Computed values

With HSE, we obtain for a (001) film of RbTiSe2 (about 8 Å thick (on the ordered crystal's own axes)) a calculated bandgap energy of 1.35 eV.
Calculations on TiRu$_{2}$Ge(110) [Fm-3m, no. 225] (10.6 Å film) with HSE yield a calculated bandgap energy of 0.00 eV.